We ran r²SCAN+U+rVV10 on Cl8Co2KRh [R-3, #148] and found that its valence-band hole effective mass within the ab plane is 4.7 m_e and its hole eff. mass (c direction) is 4.6 m_e. When Cs2Cu3PdF12 [R-3m] is calculated with r2SCAN, the valence-band hole effective mass within the ab plane is 8.6 m_e and the hole eff. mass (c direction) is 2.0 m_e.